Calculated properties

* amorphous Si3N4 with 4.3 NH2 and 4.3 NH per nm², reaction N-H* + MoO2Cl2 → N-MoO2Cl* + HCl at a full inhibitor layer of octylphosphonic acid (bound by OctPO3H2 + NH2* → PC8H18O3* + NH3; 4.3 per nm²), 1.16 nm² cell: r2SCAN+rVV10 (remark: not checked against measurements; its edge-sharing tetrahedra may be unusually reactive; one patch of a glass that a learned potential made; other bonds change too; the slab has a lower form) ΔE_r for non-interacting reactants going to non-interacting products 0.55 eV
* a-SiO2 at 4.1 OH nm⁻² with surface-bound O-MoH(C5H5)2* from the Cp2MoH2 + O-H* step with H2 elimination, reaction MoH(C5H5)2* + H2 → MoH2(C5H5)2* + H* (with that H on an atom that held the fragment, and then MoC10H12 leaves to the gas), 1.45 nm² of surface per supercell: ωB97M-V//r2SCAN+rVV10 (remark: not checked against measurements; one patch of a glass that a learned potential made; the precursor's own reaction is doubtful; the slab has a lower form) reaction energy to the adsorbed products, relative to the separated reactants -0.30 eV, ΔE_r for non-interacting reactants going to non-interacting products 0.92 eV, gaseous product desorption energy 1.21 eV
* amorphous Al2O3 with no terminating surface groups, reaction Ru(tmm)(CO)3 → RuC7H6O3* (in which its C bonds to the surface's O; Ru(tmm)(CO)3 = tricarbonyl(trimethylenemethane)ruthenium), 1.11 nm² of surface per supercell: HSE06-D3(BJ)//r2SCAN+rVV10 (remark: not checked against measurements; one patch of a glass that a learned potential made) reaction energy to the adsorbed products, relative to the separated reactants -1.39 eV
* Ir (111), bare, reaction MoO2Cl2 → MoO2Cl* + Cl* at a full inhibitor layer of butanethiol (bound by BuSH → C4H9S* + ½ H2; 5.7 per nm²), less one molecule per cell,, 1.59 nm² of surface per supercell: r2SCAN+rVV10 (remark: not checked against measurements) reaction energy to the adsorbed products, relative to the separated reactants -1.99 eV
* amorphous WO3 with 4.1 OH/nm² (model of the native oxide on W), reaction O-[C5H13O2Si]* + MoO2Cl2 → O-MoOCl2(O[C5H13O2Si])* at a full inhibitor layer of trimethoxy(propyl)silane (bound by Si(nPr)(OMe)3 + H* → SiC5H13O2* + CH4O; 2.0 per nm²), less one molecule per cell,, 1.46 nm² of surface per supercell: optB88-vdW//r2SCAN+rVV10 (remark: not checked against measurements; one patch of a glass that a learned potential made) reaction energy to the adsorbed products, relative to the separated reactants -0.18 eV
* Co (0001), bare, reaction Ru(tmm)(CO)3 → C7H5O3Ru* + H* (by C-H scission; Ru(tmm)(CO)3 = tricarbonyl(trimethylenemethane)ruthenium) at a full inhibitor layer of trimethoxy(propyl)silane (bound by Si(nPr)(OMe)3 → SiC6H15O3* + ½ H2; 1.4 per nm²), 1.47 nm² of surface per supercell: rev-vdW-DF2//r2SCAN+rVV10 (remark: not checked against measurements; the inhibitors move aside, over an unknown barrier) reaction energy to the adsorbed products, relative to the separated reactants -2.19 eV
* hydroxylated monoclinic ZrO2(-111) with 4.5 bridging OH nm⁻², reaction Ru(tmm)(CO)3 → Ru(tmm)(CO)2* + CO (Ru(tmm)(CO)3 = tricarbonyl(trimethylenemethane)ruthenium) at a full inhibitor layer of ethanol (bound by EtOH + OH* → C2H5O* + H2O; 4.5 per nm²), less one molecule per cell,, 1.33 nm² of surface per supercell: HSE06-D3(BJ)//r2SCAN+rVV10 (remark: not checked against measurements; a spectator ligand has slipped on or left its metal) ΔE_r for non-interacting reactants going to non-interacting products 1.43 eV
* bare β-Mo2N(001), reaction MoO2Cl2 → MoO2Cl* + Cl*, 1.44 nm² cell: RPBE//r2SCAN+rVV10 (remark: not checked against measurements; its electronic state is in doubt; r2SCAN+rVV10's magnetism here may be an artefact; the slab has a lower form) reaction energy to the adsorbed products, relative to the separated reactants -2.92 eV
* bare (010) surface plane of NiSi (Pnma indexing, shortest cell edge along b), reaction Ru(EtCp)2 → Ru(EtCp)* + EtCp* (Ru(EtCp)2 = bis(ethylcyclopentadienyl)ruthenium) at a full inhibitor layer of (dimethylamino)trimethylsilane (bound by SiMe3(NMe2) → SiC5H14N* + ½ H2; 0.9 per nm²), 1.13 nm² of surface per supercell: rev-vdW-DF2//r2SCAN+rVV10 (remark: not checked against measurements; the slab has a lower form) reaction energy to the adsorbed products, relative to the separated reactants -1.17 eV
* bare W(110), reaction SiH2(NEt2)2 → SiH(NEt2)2* + H* (SiH2(NEt2)2 = bis(diethylamino)silane) at a full inhibitor layer of aniline (bound by aniline → C6H6N* + ½ H2; 2.7 per nm²), less one molecule per cell,, 1.48 nm² cell: r2SCAN+rVV10 (remark: not checked against measurements) reaction energy to the adsorbed products, relative to the separated reactants -2.73 eV
* clean CoSi2(111) whose top three atomic planes are Si, Co and Si, in that order, reaction C4H9S* → C4H9* + S* at a full inhibitor layer of butanethiol (bound by BuSH → C4H9S* + H*; 3.6 per nm²), 1.10 nm² of surface per supercell: optB88-vdW//r2SCAN+rVV10 (remark: r2SCAN+rVV10 missed its lab check on layers' densities and losses; the products may lie far above their lowest places) reaction energy to the adsorbed products -0.81 eV
* amorphous Ta2O5 with an OH density of 4.7 nm⁻² and an adsorbed O-Ru(cymene)(chd·H)* left by O-H* + Ru(cymene)(chd), reaction Ru(cymene)(chd·H)* + H2 → RuH(cymene)(chd·H)* + H* (with that H on an atom that held the fragment), 1.27 nm² of surface per supercell: HSE06-D3(BJ)//r2SCAN+rVV10 (remark: not checked against measurements; a product has no bond to the surface, and might desorb; one patch of a glass that a learned potential made; other bonds change too; the slab has a lower form) reaction energy to the adsorbed products, relative to the separated reactants -0.52 eV
* H-capped germanium (100)-(2×1) surface, one H on each atom of the dimers, reaction Ge-H* + MoOCl4 → Ge-MoOCl3* + HCl, 1.28 nm² of surface per supercell: rev-vdW-DF2//r2SCAN+rVV10 (remark: not checked against measurements) reaction energy to the adsorbed products, relative to the separated reactants -0.46 eV, ΔE_r for non-interacting reactants going to non-interacting products -0.24 eV, gaseous product desorption energy 0.22 eV
* a-HfO2 with a surface OH coverage of 6.7 per nm², reaction O-H* + Si3H8 → O-SiH2(SiH3)* + SiH4, 1.19 nm² of surface per supercell: r2SCAN+rVV10 (remark: not checked against measurements; one patch of a glass that a learned potential made) reaction energy to the adsorbed products, relative to the separated reactants -1.53 eV, ΔE_r for non-interacting reactants going to non-interacting products -1.08 eV, gaseous product desorption energy 0.46 eV
* Ru (0001), bare, reaction C7H18NSi* + H2O → SiMe3(NEt2) + OH* at a full inhibitor layer of (diethylamino)trimethylsilane (bound by SiMe3(NEt2) → SiC7H18N* + ½ H2; 1.9 per nm²), 1.57 nm² of surface per supercell: r2SCAN+rVV10 (remark: this method missed its lab check on layers' densities and losses; other bonds change too) ΔE_r for non-interacting reactants going to non-interacting products 0.61 eV, gaseous product desorption energy 1.12 eV
* Cu (111), bare, reaction [C4H9S]* + SiH3(NSi2H6) → NSi2H6* + [C4H9S]SiH3 at a full inhibitor layer of butanethiol (bound by BuSH → C4H9S* + ½ H2; 6.1 per nm²), less one molecule per cell,, 1.48 nm² of surface per supercell: rev-vdW-DF2//r2SCAN+rVV10 (remark: not checked against measurements; other bonds change too) ΔE_r for non-interacting reactants going to non-interacting products 1.83 eV
* Si(100)-(2×1), with one H on each dimer atom, reaction Si-H* + Ru(acac)2(CO)2 → Si-Ru(acac)(CO)2* + Hacac (Ru(acac)2(CO)2 = bis(acetylacetonato)dicarbonylruthenium), 2.36 nm² cell: ωB97M-V//r2SCAN+rVV10 (remark: not checked against measurements) reaction energy to the adsorbed products, relative to the separated reactants -0.83 eV, ΔE_r for non-interacting reactants going to non-interacting products -0.55 eV, gaseous product desorption energy 0.28 eV
* Si0.5Ge0.5(100)-(2×1), with one Cl on each dimer atom, reaction Si3H8 → SiH(SiH3)2* + H*, 1.22 nm² cell: rev-vdW-DF2//r2SCAN+rVV10 (remark: not checked against measurements; one random arrangement of the alloy) reaction energy to the adsorbed products, relative to the separated reactants 0.19 eV
* Pt (111), bare, reaction MoO2Cl2 → MoO2Cl* + Cl* at a full inhibitor layer of pyridine (bound by pyridine → C5H4N* + ½ H2; 4.2 per nm²), 1.67 nm² of surface per supercell: r2SCAN+rVV10 (remark: not checked against measurements; the inhibitors move aside, over an unknown barrier) reaction energy to the adsorbed products, relative to the separated reactants -0.92 eV
* hexagonal-phase La2O3(0001) hydroxylated to 10.0 OH groups/nm², reaction HfCl4 → HfCl3* + Cl* at a full inhibitor layer of butanethiol (bound by BuSH + OH* → C4H9S* + H2O; 5.8 per nm²), less one molecule per cell,, 1.20 nm² of surface per supercell: ωB97M-V//r2SCAN+rVV10 (remark: not checked against measurements; other bonds change too; the inhibitors move aside, over an unknown barrier; the slab has a lower form; the surface has many forms, and lower ones may exist) reaction energy to the adsorbed products, relative to the separated reactants -1.54 eV
* bare TiC(100), reaction Mo(CO)6 → Mo(CO)5* + CO*, 1.21 nm² cell: RPBE//r2SCAN+rVV10 (remark: not checked against measurements) adsorbed-product state energy with respect to the isolated reactants (with annealing of the surface) 0.90 eV
* Rh (111), bare, reaction [C6H6N]* + Ru(tmm)(CO)3 → [C6H6N]Ru(tmm)(CO)2* + CO (Ru(tmm)(CO)3 = tricarbonyl(trimethylenemethane)ruthenium) at a full inhibitor layer of aniline (bound by aniline → C6H6N* + ½ H2; 3.0 per nm²), less one molecule per cell,, 0.99 nm² of surface per supercell: rev-vdW-DF2//r2SCAN+rVV10 (remark: not checked against measurements; its electronic state is in doubt; r2SCAN+rVV10's magnetism here may be an artefact) reaction energy to the adsorbed products, relative to the separated reactants -1.38 eV, ΔE_r for non-interacting reactants going to non-interacting products 0.34 eV
* clean TiN(100) surface, reaction Mn(EtCp)2 → Mn(EtCp)* + EtCp* (Mn(EtCp)2 = bis(ethylcyclopentadienyl)manganese), 1.16 nm² of surface per supercell: RPBE//r2SCAN+rVV10 (remark: not checked against measurements; a structure isn't fully relaxed; the gas's spin state is unsure) reaction energy to the adsorbed products, relative to the separated reactants -0.56 eV
* clean NiAl(110) surface, reaction Ru(EtCp)2 → C14H17Ru* + H* (by C-H scission; Ru(EtCp)2 = bis(ethylcyclopentadienyl)ruthenium) at a full inhibitor layer of butanethiol (bound by BuSH → C4H9S* + ½ H2; 6.5 per nm²), less one molecule per cell,, 0.92 nm² of surface per supercell: optB88-vdW//r2SCAN+rVV10 (remark: not checked against measurements; the reference layer relaxed to a lower form) reaction energy to the adsorbed products, relative to the separated reactants 1.92 eV
* w-CoO(0001) with a bridging OH density of 5.7 × 10¹⁴ cm⁻² (Co native oxide model), reaction Si(nPr)(OMe)3 → Si(nPr)(OMe)2* + OMe* (Si(nPr)(OMe)3 = trimethoxy(propyl)silane), 1.40 nm² of surface per supercell: r2SCAN+rVV10 (remark: not checked against measurements) adsorbed-product state energy with respect to the isolated reactants (with annealing of the surface) -2.13 eV
* H-passivated 4H-SiC(0001) with one H atom per top-layer Si, reaction Si-H* + MoF6 → Si-F* + MoHF5, 0.98 nm² of surface per supercell: HSE06-D3(BJ)//r2SCAN+rVV10 (remark: not checked against measurements; on the hexagonally stacked one of this polytype's two terraces) reaction energy to the adsorbed products, relative to the separated reactants -0.69 eV, ΔE_r for non-interacting reactants going to non-interacting products -0.23 eV, gaseous product desorption energy 0.45 eV
* bare cubic TaN(100), distorted, reaction butanal → C4H7O* + H* (by C-H scission, with the H going to the surface's N), 1.54 nm² cell: r2SCAN+rVV10 (remark: not checked against measurements; its electronic state is in doubt; the ideal slab's distortion is peculiar to this cell) reaction energy to the adsorbed products, relative to the separated reactants -1.96 eV
* hydroxylated rutile SnO2(110) with terminal and bridging OH at 4.7 and 4.7 per nm² respectively, reaction Ru(tmm)(CO)3 → Ru(tmm)(CO)2* + CO (Ru(tmm)(CO)3 = tricarbonyl(trimethylenemethane)ruthenium) at a full inhibitor layer of (dimethylamino)trimethylsilane (bound by SiMe3(NMe2) + H* → SiC3H9* + C2H7N; 2.3 per nm²), less one molecule per cell,, 1.29 nm² of surface per supercell: rev-vdW-DF2//r2SCAN+rVV10 (remark: not checked against measurements; sensitive to the slab's thickness) reaction energy to the adsorbed products, relative to the separated reactants 0.93 eV, ΔE_r for non-interacting reactants going to non-interacting products 1.02 eV
* bare Mo(110), reaction MoF6 → MoF5* + F* at a full inhibitor layer of pyridine (bound by pyridine → C5H4N* + ½ H2; 4.6 per nm²), 1.54 nm² cell: rev-vdW-DF2//r2SCAN+rVV10 (remark: not checked against measurements) reaction energy to the adsorbed products, relative to the separated reactants -0.78 eV
* hydroxylated wurtzite ZnO(0001), with 5.6 bridging OH per nm², reaction [C6H6N]* + Hf(NMe2)4 → NMe2* + [C6H6N]Hf(NMe2)3 (Hf(NMe2)4 = tetrakis(dimethylamido)hafnium) at a full inhibitor layer of aniline (bound by aniline + OH* → C6H6N* + H2O; 4.9 per nm²), less one molecule per cell,, 1.44 nm² cell: rev-vdW-DF2//r2SCAN+rVV10 (remark: not checked against measurements; a surface atom is drawn up, over an unknown barrier; in the adsorbed product the ligand only bridges to the surface; other bonds change too; the polar slab has an unscreened field) reaction energy to the adsorbed products, relative to the separated reactants 1.49 eV